Mg2Ge3O8 (C2/m, No. 12) was studied in DFT-r2SCAN, where its formation energy equals -2.19 eV per atom.
Within r²SCAN+U, RbNiO2 (Pbca, No. 61) is found to have a magnetic moment of 0.00 μB per atom.
Al15Si3P11 (Pmm2, No. 25) was studied in DFT-r2SCAN, where its contrast of the reflectance between polarisations at 555 nm equals 12 points.
As measured, SnSb2Te4 (trigonal, R-3m) has a density of 6.493 g/cm³ (calculated from lattice parameters). Within r²SCAN+rVV10, SnSb2Te4 (P2/m, No. 10) is found to have a density of 6.20 g/cm³, an energy above competing phases of 39 meV/atom, a cohesive energy of 2.86 eV/atom and a states at Fermi level of 0.02 per eV per atom.
Within DFT-r2SCAN, CuAuAl2Te4 (I-42m, No. 121) is found to have a magnetic moment of 0.00 μB per atom.
Within DFT-r2SCAN, Cr4RuC4 (R3m, No. 160) (remark: the magnetic order is undecided) is found to have a largest atomic moment of 0.74 μB, a magnetisation of 0.00 T, a size of the spin polarisation at Fermi level of 0.00 % and a lead of parallel spins over the best other order of -3 meV per magnetic atom.
Within an optimally tuned hybrid with spin-orbit coupling, LiTiPtGa (F-43m, No. 216) is found to have a theoretical band gap of 1.48 eV.
PbSn2GeTe4 (Cm, No. 8) was studied in perturbation theory (r²SCAN), where its electronic permittivity, as AMSET was given it equals 34.1.
Within DFT-HSE06, TiWO5 (P-1, No. 2) is found to have a theoretical band gap of 3.77 eV.
orthorhombic LiTiO(PO4) was studied in DFT-r2SCAN, where its density equals 3.23 g/cm³, its energy above competing phases equals -11 meV/atom and its cohesive energy equals 5.82 eV/atom.
Within r²SCAN+rVV10, RbGa3S5 (P21/c) is found to have a volume of 25.0 Å³ per atom.
TaW3Cu (P4/nmm) was studied in revTPSS, where its volume equals 15.2 Å³ per atom.
Ta8MoGa2Sn (Cccm, No. 66) was studied in DFT-r2SCAN, where its bulk modulus equals 194 GPa.
Within HSE06, with r²SCAN's spin-orbit correction, BaZn4Se5 (P-4m2, No. 115) (wavelength: 355, thickness: 2000, diameter: 80, bias: 5, gap: HSE06, bands: semilocal) is found to have a theoretical band gap in the photodiode of 2.07 eV.
Within DFT-HSE06, Tl2BaSnTe4 (Pnma, No. 62) is found to have a theoretical least direct gap of 1.29 eV and a theoretical band gap with spin-orbit coupling of 1.21 eV.
Within DFT-HSE06, CsRbBi2 (P212121, No. 19) is found to have a theoretical band gap of 0.65 eV.